## amorphous Si3N4 with 4.3 NH2 and 4.3 NH per nm², band of the antisymmetric N-H stretch of hydrogen-bonded NH2 bonded to Si (one mode per cell), 1.2 nm² cell
PBEsol results
remark: not checked against measurements; one small patch, and a learned potential made the glass
infrared intensity I⊥ (per cell, field perpendicular to the surface plane): 2.1 km/mol

## diamond cubic Si in Fd-3m, Al on Si's site next to interstitial F, charge 0, C1 symmetry, atom: the defect's F, with 1 Si and 1 Al as neighbours
r2SCAN results
highest single-atom vibrational wavenumber with all other atoms frozen: 645 cm^-1
single-atom vibrational frequency along the axis of intermediate stiffness with all other atoms frozen: 117 cm^-1
lowest principal Einstein frequency of the atom with the rest of the lattice held fixed: 109 cm^-1

## rhombohedral YOF, C_F defect
r2SCAN results
closest carbon–oxygen distance, charge state +5: 1.29 Å
off-center displacement of C (charge state +5): 1.26 Å
closest carbon–oxygen distance, charge state +3: 1.32 Å
off-center displacement of C (charge state +3): 0.45 Å
closest carbon–oxygen distance, charge state +1: 1.37 Å
off-center displacement of C (charge state +1): 0.65 Å

## gaseous B(SiH3)2⁻, triplet, anion of: bis(silyl)boron
r2SCAN-D4//ωB97X-D3(BJ) results
remark: the singlet is spin-contaminated, so the true gap is probably about twice this
electronic energy difference (singlet minus triplet): 0.17 eV

## the gas-phase dissociative electron attachment e⁻ + ZrCl2(OH) → ZrCl2 + OH⁻
PBE0-D3(BJ)//ωB97X-D3(BJ) results
remark: not checked against measurements
Eth (thermochemical, 0 K): 3.97 eV

## vapor-phase Hf(NH2)2 splitting into neutral Hf(NH2) and NH2 fragments
r2SCAN-D4//ωB97X-D3(BJ) results
remark: not checked against measurements; the spin-orbit correction may lower a closed shell slightly too much
bond strength (BDE, 0 K): 4.18 eV

## adsorbed iridium cluster of 2 atoms on clean α-Al2O3(0001), most stable horizontal arrangement
r2SCAN+rVV10 results
remark: the flat form isn't level
shortest Ir-Ir bond length in the cluster: 2.30 Å
shortest distance to a surface O atom: 2.10 Å
net Bader charge of the cluster: -0.25 e
sum of the Hirshfeld spin moments of the cluster atoms: 3.7 μ_B
adhesion energy from a single-point free-cluster reference at the supported geometry (positive if bound): 3.63 eV

## the gas-phase dissociative ionization e⁻ + TaCl4(acac) → TaCl3(acac) + Cl⁺ + 2 e⁻, acac: acetylacetonato
PBE0-D3(BJ)//ωB97X-D3(BJ) results
remark: not checked against measurements
Eth (thermochemical, 0 K): 16.61 eV

## amorphous InGaZnO4, O atom (bonded to 1 Ga and 3 Zn at 1.84 to 2.05 Å), defect-free, quenched sample 8
r2SCAN with semicore states results
remark: such values missed their lab check; a learned potential made the glass
¹⁷O quadrupole coupling C_Q (eQV_zz/h): -2.45 MHz

## polar orthorhombic (Pca21) Hf0.5Zr0.5O2 with Al on 6.25% of the cation sites, Sc on 6.25% of the cation sites and compensating vacancies on 3.12% of the O sites, stress-free, one quasi-random Hf14Zr14Al2Sc2O62 cell
LDA results
remark: not checked against measurements; a more distorted form of the stress-free polar phase is lower
average high-frequency dielectric constant ε∞: 5.19

## short-circuited capacitor of tetragonal P4mm PbTiO3(001) with Ru-terminated RuAl(001) electrodes, thickness 17 cation planes, terminated by PbO, RuAl in the CsCl structure strained to match the ferroelectric, abrupt junctions, single-domain state, plane 1 at the interface that P points away from
r2SCAN+rVV10 results
remark: not checked against measurements; the electrode is strained by up to 8.0%
average Bader charge of the cations in cation plane 1: 1.35 e
average Bader charge of the cations in cation plane 2: 2.28 e
average Bader charge of the cations in cation plane 3: 1.42 e
average Bader charge of the cations in cation plane 4: 2.28 e
average Bader charge of the cations in cation plane 5: 1.42 e
average Bader charge of the cations in cation plane 6: 2.28 e

## gas-phase reaction W(NtBu)2Et2 → W(NtBu)2Et + Et
a collision-limit estimate on r2SCAN-D4//PBE0-D3(BJ) results
remark: not checked against measurements
log10 of the upper limit to the high-pressure-limit rate constant (s⁻¹) at 200 °C: -12.1
log10 of the upper limit to the high-pressure-limit rate constant (s⁻¹) at 300 °C: -6.4
log10 of the upper limit to the high-pressure-limit rate constant (s⁻¹) at 400 °C: -2.4

## wurtzite-structure AlN containing 8.33 at.% magnesium and 8.33 at.% silicon relative to total cations, (0001)-oriented film at -1% biaxial strain, single Al40Mg4Si4N48 special quasirandom structure
HSE06 on r2SCAN+rVV10 geometries results
remark: this method missed its lab check
computed band-gap energy (counting any defect levels): 5.11 eV

## non-crystalline In-Zn oxide of metal composition In:Zn = 2:1, O atom (bonded to 3 In; 3.88 Å from the defect) at an O vacancy holding one H (charge -1; as H on metal; the missing O was bonded to 3 In; nearest metals In at 2.0 Å, In at 2.0 Å, In at 2.2 Å, In at 3.3 Å and In at 3.8 Å)
HSE06 on r2SCAN geometries results
remark: such values missed their lab check; a learned potential made the glass; the structure isn't a minimum in HSE06; it may ionize in a larger cell; metals trap two of the electrons, and in HSE06 such forms are almost never as stable as charge +1; includes a lasting rearrangement of the glass
¹⁷O quadrupole coupling C_Q (eQV_zz/h): 4.30 MHz

## LiF(100) surface, reaction Li* + F* + Hacac(g) → Li(acac)* + HF(g) at a top Li atom (originally bonded to 5 F), surface unit cell of 1.18 nm²
RPBE//r2SCAN+rVV10 results
remark: not checked against measurements
reaction energy ΔE for taking up the ligand: 1.38 eV

## NH/TiN(111) (1 ML, bulk-continuation N sites), Cl atom (in Cl3Hf; bonded to Hf; accepting an H bond from N; one of 3 alike) of the adsorbed product of the step N-H* + HfCl4 → N-HfCl3* + HCl, adsorption density 1.08 nm⁻²
RPBE ΔSCF on r2SCAN+rVV10 geometries results
remark: its lab check passed, but had no case like this; an idealized termination; the product may have lower forms
Cl 2p3/2 binding energy (referenced to the Fermi level, calibrated to one measured line): 198.53 eV